[DFT (PBEsol)] orthorhombic perovskite YGaO3, point defect Sr_Y, on 1 of 8 sublattice sites: energy of substitution = 4.32 eV
[optB88-vdW] intermetallic NbNi14Zn (P4/mmm), point defect Ru_Ni (site 4 of 5), on 1 of 28 sublattice sites (remark: doubtful: it includes the strain energy of another functional's geometry): energy of substitution = 0.67 eV